First-principles data

Calculations on rutile-structured TiO2 with Al-for-Ti and F-for-O substitutions (1 and 1, respectively, per 8-f.u. supercell) (lowest arrangement found, (110) film clamped to the lattice of IrO2, space group Cm, the ideal rutile cell's axes a ≤ b) with r²SCAN+rVV10 (remark: not checked against measurements; undoped rutile TiO2 comes out much too soft; includes local shifts around the defects) yield a mean polar off-centring of titanium along the a axis of 0.003 Å, a polar displacement parallel to b averaged over titanium sites of 0.003 Å and an avg. Ti polar shift ∥ c of 0.202 Å.
Calculations on rutile TiO2 with 2 Sr for Ti and 2 O vacancies in 8 formula units (lowest arrangement found, stress-free, space group P1, the ideal rutile cell's axes a ≤ b) with LDA (remark: not checked against measurements; the rutile cell is probably only metastable; the rutile cell is partly reconstructed; functionals give different forms of the rutile cell; undoped rutile TiO2 comes out much too soft; includes local shifts around the defects) yield a mean polar off-centring of titanium along the a axis of 0.013 Å, a polar displacement parallel to b averaged over titanium sites of 0.000 Å, an avg. Ti polar shift ∥ c of 0.052 Å and a polarization estimated from nominal ionic charges of 18.5 μC/cm².
With GGA-PBEsol, we obtain for perovskite SrTiO3 with 1 Ti replaced by C in a supercell of 4 formula units (stress-free, space group P1, pseudocubic axes a ≤ b ≤ c) (remark: not checked against measurements; omits the quantum motion that keeps real SrTiO3 non-polar; includes local shifts around the defects) a mean polar off-centring of titanium along the a axis of 0.102 Å, a polar displacement parallel to b averaged over titanium sites of 0.148 Å and an avg. Ti polar shift ∥ c of 0.066 Å.
Calculations on perovskite CaTiO3 with 3 Ti replaced by Hf in a supercell of 8 formula units (one quasi-random cell, stress-free, space group P1, pseudocubic axes a ≤ b ≤ c) with r²SCAN+rVV10 (remark: not checked against measurements; includes local shifts around the defects) yield a mean polar off-centring of titanium along the a axis of 0.055 Å, a polar displacement parallel to b averaged over titanium sites of 0.037 Å and an avg. Ti polar shift ∥ c of 0.021 Å.
Calculations on perovskite SrTiO3 with 2 Y substituting for Ti and 1 O vacancy per 8 formula units (lowest arrangement found, stress-free, space group P1, pseudocubic axes a ≤ b ≤ c) with r²SCAN+rVV10 (remark: not checked against measurements; omits the quantum motion that keeps real SrTiO3 non-polar; includes local shifts around the defects) yield a mean polar off-centring of titanium along the a axis of 0.018 Å, a polar displacement parallel to b averaged over titanium sites of 0.080 Å and an avg. Ti polar shift ∥ c of 0.077 Å.
Calculations on TiO2 in the rutile structure with Mg on 1 of the Ti sites and 1 O site left vacant in 8 formula units (lowest arrangement found, (110) film at -2% biaxial strain, space group Cm, the ideal rutile cell's axes a ≤ b) with GGA-PBEsol (remark: not checked against measurements; for one orientation of the dopants; undoped rutile TiO2 comes out much too soft; includes local shifts around the defects) yield a mean polar off-centring of titanium along the a axis of 0.012 Å, a polar displacement parallel to b averaged over titanium sites of 0.012 Å and an avg. Ti polar shift ∥ c of 0.093 Å.
With GGA-PBEsol, we obtain for rutile TiO2 codoped with 2 La_Ti and 1 Mo_Ti per 8 f.u. (lowest arrangement found, stress-free, space group P1, the ideal rutile cell's axes a ≤ b) (remark: not checked against measurements; the rutile cell is partly reconstructed; undoped rutile TiO2 comes out much too soft; includes local shifts around the defects) a mean polar off-centring of titanium along the a axis of 0.059 Å, a polar displacement parallel to b averaged over titanium sites of 0.084 Å and an avg. Ti polar shift ∥ c of 0.237 Å.
Calculations on perovskite PbTiO3 ((001) film at +2% biaxial strain, space group Amm2, pseudocubic axes a ≤ b) with LDA (remark: not checked against measurements) yield a mean polar off-centring of titanium along the a axis of 0.197 Å, a polar displacement parallel to b averaged over titanium sites of 0.197 Å and an avg. Ti polar shift ∥ c of 0.000 Å.
Calculations on perovskite SrTiO3:La,Li (1 La_Sr + 1 Li_Sr per 4 f.u.) (lowest arrangement found, stress-free, space group Cm, pseudocubic axes a ≤ b ≤ c) with GGA-PBEsol (remark: not checked against measurements; omits the quantum motion that keeps real SrTiO3 non-polar; includes local shifts around the defects) yield a mean polar off-centring of titanium along the a axis of 0.000 Å, a polar displacement parallel to b averaged over titanium sites of 0.120 Å and an avg. Ti polar shift ∥ c of 0.128 Å.
Calculations on TiO2 (anatase, 16 f.u.) with Ti partially replaced by 1 Ba and 2 Ta (lowest arrangement found, stress-free, space group P1, the ideal anatase cell's axes a ≤ b) with LDA (remark: not checked against measurements; includes local shifts around the defects) yield a mean polar off-centring of titanium along the a axis of 0.016 Å, a polar displacement parallel to b averaged over titanium sites of 0.015 Å and an avg. Ti polar shift ∥ c of 0.005 Å.
With GGA-PBEsol, we obtain for Sc-substituted rutile TiO2 with interstitial lithium (8-f.u. supercell, 2 Sc_Ti, 2 Li_i) (lowest arrangement found, stress-free, space group C2, the ideal rutile cell's axes a ≤ b) (remark: not checked against measurements; undoped rutile TiO2 comes out much too soft; includes local shifts around the defects) a mean polar off-centring of titanium along the a axis of 0.000 Å, a polar displacement parallel to b averaged over titanium sites of 0.000 Å and an avg. Ti polar shift ∥ c of 0.055 Å.
Calculations on rutile TiO2 with 4 interstitial H and 1 Ti vacancy in 8 formula units (lowest arrangement found, stress-free, space group P1, the ideal rutile cell's axes a ≤ b) with LDA (remark: not checked against measurements; undoped rutile TiO2 comes out much too soft; includes local shifts around the defects) yield a mean polar off-centring of titanium along the a axis of 0.015 Å, a polar displacement parallel to b averaged over titanium sites of 0.051 Å, an avg. Ti polar shift ∥ c of 0.055 Å and a polarization estimated from nominal ionic charges of 10.6 μC/cm².
Calculations on TiO2 in the rutile structure with Sc on 2 of the Ti sites and 1 O site left vacant in 8 formula units (lowest arrangement found, (001) film at 0% biaxial strain, space group Imm2, the ideal rutile cell's axes a ≤ b) with GGA-PBEsol (remark: not checked against measurements; undoped rutile TiO2 comes out much too soft; includes local shifts around the defects) yield a mean polar off-centring of titanium along the a axis of 0.057 Å, a polar displacement parallel to b averaged over titanium sites of 0.057 Å, an avg. Ti polar shift ∥ c of 0.000 Å and a polarization estimated from nominal ionic charges of 8.0 μC/cm².
With LDA, we obtain for TiO2 in the rutile structure with Al on 2 of the Ti sites and 1 O site left vacant in 16 formula units (lowest arrangement found, (110) film at +2% biaxial strain, space group Cm, the ideal rutile cell's axes a ≤ b) (remark: not checked against measurements; the rutile cell can't hold a distortion that may lower it; for one orientation of the dopants; undoped rutile TiO2 comes out much too soft; includes local shifts around the defects) a mean polar off-centring of titanium along the a axis of 0.034 Å, a polar displacement parallel to b averaged over titanium sites of 0.034 Å and an avg. Ti polar shift ∥ c of 0.055 Å.
With LDA, we obtain for rutile TiO2 with 2 Nd for Ti and 1 O vacancy in 12 formula units (lowest arrangement found, stress-free, space group P1, the ideal rutile cell's axes a ≤ b) (remark: not checked against measurements; the rutile cell is partly reconstructed; the rutile cell can't hold a distortion that may lower it; an anion lies between two sites, so this means little; undoped rutile TiO2 comes out much too soft; includes local shifts around the defects) a mean polar off-centring of titanium along the a axis of 0.077 Å, a polar displacement parallel to b averaged over titanium sites of 0.075 Å and an avg. Ti polar shift ∥ c of 0.017 Å.
With r²SCAN+rVV10, we obtain for anatase TiO2 co-doped with 1 Sr substituting for Ti and 2 interstitial H per 16 formula units (lowest arrangement found, stress-free, space group C2, the ideal anatase cell's axes a ≤ b) (remark: not checked against measurements; includes local shifts around the defects) a mean polar off-centring of titanium along the a axis of 0.019 Å, a polar displacement parallel to b averaged over titanium sites of 0.019 Å, an avg. Ti polar shift ∥ c of 0.000 Å and a polarization estimated from nominal ionic charges of 2.7 μC/cm².
Calculations on Ruddlesden-Popper Sr2TiO4 with 1 La for Sr and 1 Na for Sr in 4 formula units (lowest arrangement found, stress-free, space group Cm, the ideal Ruddlesden-Popper cell's axes a ≤ b) with GGA-PBEsol (remark: not checked against measurements; includes local shifts around the defects) yield a mean polar off-centring of titanium along the a axis of 0.000 Å, a polar displacement parallel to b averaged over titanium sites of 0.020 Å and an avg. Ti polar shift ∥ c of 0.051 Å.
With r²SCAN+rVV10, we obtain for the anatase polymorph of TiO2 with 1 O-site vacancy and substitution of 2 Ti by Sc per 12 formula units (lowest arrangement found, stress-free, space group P1, the ideal anatase cell's axes a ≤ b) (remark: not checked against measurements; includes local shifts around the defects) a mean polar off-centring of titanium along the a axis of 0.009 Å, a polar displacement parallel to b averaged over titanium sites of 0.008 Å and an avg. Ti polar shift ∥ c of 0.012 Å.
Calculations on perovskite SrTiO3 ((001) film at -3% biaxial strain, space group I4cm, pseudocubic axes a ≤ b) with r²SCAN+rVV10 (remark: not checked against measurements; omits the quantum motion that keeps real SrTiO3 non-polar) yield a mean polar off-centring of titanium along the a axis of 0.000 Å, a polar displacement parallel to b averaged over titanium sites of 0.000 Å and an avg. Ti polar shift ∥ c of 0.143 Å.
Calculations on the 8-formula-unit CaTiO3 perovskite supercell with 3 Y substituted for Ca and 3 Al for Ti (one quasi-random cell, stress-free, space group P1, pseudocubic axes a ≤ b ≤ c) with GGA-PBEsol (remark: not checked against measurements; the perovskite cell's tilts and polarity may come from its cation order; includes local shifts around the defects) yield a mean polar off-centring of titanium along the a axis of 0.002 Å, a polar displacement parallel to b averaged over titanium sites of 0.010 Å and an avg. Ti polar shift ∥ c of 0.014 Å.
With GGA-PBEsol, we obtain for the rutile polymorph of TiO2 ((100) film at +1% biaxial strain, space group Pnn2, the ideal rutile cell's axes) (remark: not checked against measurements; functionals disagree on whether it's polar; undoped rutile TiO2 comes out much too soft) a mean polar off-centring of titanium along the a axis of 0.000 Å, a polar displacement parallel to b averaged over titanium sites of 0.000 Å and an avg. Ti polar shift ∥ c of 0.071 Å.
With r²SCAN+rVV10, we obtain for anatase TiO2 with 1 B for Ti and 1 Ta for Ti in 8 formula units (lowest arrangement found, stress-free, space group P1, the ideal anatase cell's axes a ≤ b) (remark: not checked against measurements; includes local shifts around the defects) a mean polar off-centring of titanium along the a axis of 0.012 Å, a polar displacement parallel to b averaged over titanium sites of 0.027 Å and an avg. Ti polar shift ∥ c of 0.009 Å.
With r²SCAN+rVV10, we obtain for TiO2 (rutile phase, 8-f.u. supercell, 1 Ti replaced with Sn) ((101) film clamped to the lattice of SnO2, space group P1, the ideal rutile cell's axes) (remark: not checked against measurements; for one orientation of the dopants; undoped rutile TiO2 comes out much too soft; includes local shifts around the defects) a mean polar off-centring of titanium along the a axis of 0.028 Å, a polar displacement parallel to b averaged over titanium sites of 0.028 Å and an avg. Ti polar shift ∥ c of 0.009 Å.
With r²SCAN+rVV10, we obtain for TiO2 in the rutile structure with Ca on 1 of the Ti sites and 1 O site left vacant in 12 formula units (lowest arrangement found, stress-free, space group Pm, the ideal rutile cell's axes a ≤ b) (remark: not checked against measurements; the rutile cell is partly reconstructed; the rutile cell can't hold a distortion that may lower it; functionals disagree on whether it's polar; undoped rutile TiO2 comes out much too soft; includes local shifts around the defects) a mean polar off-centring of titanium along the a axis of 0.002 Å, a polar displacement parallel to b averaged over titanium sites of 0.002 Å and an avg. Ti polar shift ∥ c of 0.063 Å.
Calculations on the anatase polymorph of TiO2 with 1 O-site vacancy and substitution of 1 Ti by Pb per 16 formula units (lowest arrangement found, stress-free, space group Pm, the ideal anatase cell's axes a ≤ b) with GGA-PBEsol (remark: not checked against measurements; includes local shifts around the defects) yield a mean polar off-centring of titanium along the a axis of 0.025 Å, a polar displacement parallel to b averaged over titanium sites of 0.000 Å and an avg. Ti polar shift ∥ c of 0.030 Å.
With GGA-PBEsol, we obtain for perovskite SrTiO3 with 2 Al substituting for Ti and 1 O vacancy per 8 formula units (lowest arrangement found, stress-free, space group Amm2, pseudocubic axes a ≤ b ≤ c) (remark: not checked against measurements; omits the quantum motion that keeps real SrTiO3 non-polar; includes local shifts around the defects) a mean polar off-centring of titanium along the a axis of 0.007 Å, a polar displacement parallel to b averaged over titanium sites of 0.007 Å and an avg. Ti polar shift ∥ c of 0.000 Å.
With LDA, we obtain for perovskite SrTiO3 with 1 V_Sr + 1 V_O per 4 f.u. (lowest arrangement found, stress-free, space group Cm, pseudocubic axes a ≤ b ≤ c) (remark: not checked against measurements; functionals disagree on whether it's polar; omits the quantum motion that keeps real SrTiO3 non-polar; includes local shifts around the defects) a mean polar off-centring of titanium along the a axis of 0.055 Å, a polar displacement parallel to b averaged over titanium sites of 0.130 Å and an avg. Ti polar shift ∥ c of 0.000 Å.
With r²SCAN+rVV10, we obtain for TiO2 in the rutile structure with Ga on 2 of the Ti sites and 1 O site left vacant in 8 formula units (lowest arrangement found, (110) film clamped to the lattice of RuO2, space group P1, the ideal rutile cell's axes a ≤ b) (remark: not checked against measurements; for one orientation of the dopants; undoped rutile TiO2 comes out much too soft; includes local shifts around the defects) a mean polar off-centring of titanium along the a axis of 0.097 Å, a polar displacement parallel to b averaged over titanium sites of 0.064 Å and an avg. Ti polar shift ∥ c of 0.079 Å.
With r²SCAN+rVV10, we obtain for rutile TiO2 with 1 In for Ti and 1 V for Ti in 8 formula units (lowest arrangement found, stress-free, space group P1, the ideal rutile cell's axes a ≤ b) (remark: not checked against measurements; undoped rutile TiO2 comes out much too soft; includes local shifts around the defects) a mean polar off-centring of titanium along the a axis of 0.009 Å, a polar displacement parallel to b averaged over titanium sites of 0.039 Å and an avg. Ti polar shift ∥ c of 0.017 Å.
With GGA-PBEsol, we obtain for TiO2 (rutile phase, 8-f.u. supercell, 3 Ti replaced with Ce) (one quasi-random cell, stress-free, space group C2, the ideal rutile cell's axes a ≤ b) (remark: not checked against measurements; undoped rutile TiO2 comes out much too soft; includes local shifts around the defects) a mean polar off-centring of titanium along the a axis of 0.176 Å, a polar displacement parallel to b averaged over titanium sites of 0.176 Å and an avg. Ti polar shift ∥ c of 0.000 Å.
With r²SCAN+rVV10, we obtain for Al-substituted rutile TiO2 with interstitial hydrogen (8-f.u. supercell, 1 Al_Ti, 1 H_i) (lowest arrangement found, (101) film clamped to the lattice of RuO2, space group P1, the ideal rutile cell's axes) (remark: not checked against measurements; for one orientation of the dopants; undoped rutile TiO2 comes out much too soft; includes local shifts around the defects) a mean polar off-centring of titanium along the a axis of 0.004 Å, a polar displacement parallel to b averaged over titanium sites of 0.028 Å, an avg. Ti polar shift ∥ c of 0.045 Å and a polarization estimated from nominal ionic charges of 8.7 μC/cm².
With LDA, we obtain for In-substituted rutile TiO2 with interstitial hydrogen (8-f.u. supercell, 1 In_Ti, 1 H_i) (lowest arrangement found, stress-free, space group P1, the ideal rutile cell's axes a ≤ b) (remark: not checked against measurements; undoped rutile TiO2 comes out much too soft; includes local shifts around the defects) a mean polar off-centring of titanium along the a axis of 0.049 Å, a polar displacement parallel to b averaged over titanium sites of 0.012 Å, an avg. Ti polar shift ∥ c of 0.010 Å and a polarization estimated from nominal ionic charges of 8.7 μC/cm².